Within transition-state theory on HSE06-D3(BJ)//r2SCAN+rVV10, the reaction O-H* + Ta(NMe2)5 → O-Ta(NMe2)4* + HNMe2 (Ta(NMe2)5 = pentakis(dimethylamido)tantalum) at a full inhibitor layer of acetic acid (bound by AcOH + OH* → C2H3O2* + H2O; 0.7 per nm²) on methylated a-SiO2 (SiOCH model) with 2.8 Si-CH3 and 1.4 OH per nm² (supercell area 1.45 nm², p_gas = 10 Pa) (remark: not checked against measurements; one patch of a glass that a learned potential made; the slab may have a lower form; with estimated vibrations) is found to have a log10 of net reaction events per site per second at 150 °C, disregarding competing reactions of -4.4, a log10 of net reaction events per site per second at 250 °C, disregarding competing reactions of -4.0 and a log10 of net reaction events per site per second at 350 °C, disregarding competing reactions of -3.6.